Simulation summary

Task: estimate the DD-r²SCANH result for cubic TaRbO3.
Answer: calculated band gap 3.97 eV

Task: estimate the mBJ result for Si2CSn (Fmm2).
Answer: calculated band gap 0.45 eV